W4CoNi [R-3m] | PBEsol | electronic DOS in a window of about ±0.2 eV centered on the Fermi energy: 1.088 states/eV per atom | spin polarization around the Fermi energy: -4.11 % | maximum site-projected spin moment: 0.645 μ_B
HfTa3Si2Ge2 [Pm, monoclinic], under an applied pressure of 3 GPa | PBE | electronic DOS in a window of about ±0.2 eV centered on the Fermi energy: 0.550 states/eV per atom
Ni2InSb [P21, monoclinic] | AM05 | electronic DOS in a window of about ±0.2 eV centered on the Fermi energy: 0.464 states/eV per atom
CaAgAs [P63/mmc, hexagonal], using the SrAgAs cell parameters | PBE (remark: doubtful) | electronic DOS in a window of about ±0.2 eV centered on the Fermi energy: 0.024 states/eV per atom